Simulation summary

PBEsol run on CsRbNiCl5 (Imm2) finished: ΔHf = -1.34 eV/atom
HSE06 run on ordered Ga0.25Al0.75Sb (Cc), Cd dopant on an Al site (site 1 of 3), 1/12 substitution finished: computed widest DOS gap near the Fermi level EF = 1.258 eV, computed HOMO-LUMO gap = 0.000 eV
HSE06 run on Nb8Mo, (110)-oriented film, thickness ≈ 14 Å, Ti substituted for the outermost Nb finished: DOS near EF (about ±0.2 eV) = 0.934 states/eV per atom, spin polarisation of the electronic states near the Fermi level = 14.09 %, highest spin moment of any atom = 1.353 Bohr magnetons
r²SCAN run on Pd5Ag7 (C2/m) finished: atomic volume = 16.2 Å^3/atom
HSE06 run on Ru2RhAl3 (P-3m1), neutral Rh vacancy defect, pure-element reservoirs, 36-atom supercell (remark: doubtful: it includes the strain energy of another functional's geometry) finished: formation enthalpy = 3.32 eV
HSE06 run on MgZr3N (Pm-3m), neutral N vacancy defect, 35-site supercell finished: DOS near EF (about ±0.4 eV) = 0.498 states/eV per atom
HSE06 run on CaAu6Zn6 (C2/m) finished: DOS near EF (about ±0.4 eV) = 0.246 states/eV per atom
r²SCAN run on SrMgZn3O5 (Cm) finished: computed bandgap = 2.12 eV
r²SCAN run on InAl3N3P (Pm), neutral Al vacancy (site 1 of 3), 32-atom cell, from the pure elements finished: formation enthalpy = 6.37 eV
r²SCAN run on Ti3V2Al (Cmmm) finished: ΔHf = -0.09 eV/atom
HISS run on Sr2PtZn3Ge4 (P-4m2), neutral Zn vacancy defect (5-fold site), 30-site supercell finished: DOS near EF (about ±0.4 eV) = 0.311 states/eV per atom
PBEsol run on Hf3Te (I-4) finished: DOS near EF (about ±0.4 eV) = 0.675 states/eV per atom